Calculated properties

When ruthenium as a solute on the (111) face of iridium in #225 (substitutional Ru in the topmost Ir layer at the base of a close-packed step (type B, triangular microfacet), Ru–Ru spacing 8.1 Å along the step, unreconstructed vicinal (332) with 12.5 Å terraces) is calculated with GGA-PBEsol, the height relative to the unrelaxed step edge is -2.17 Å, the Δx from the unrelaxed step edge (+x towards the lower terrace) is 0.82 Å and the d_min(Ru-Ir) is 2.63 Å.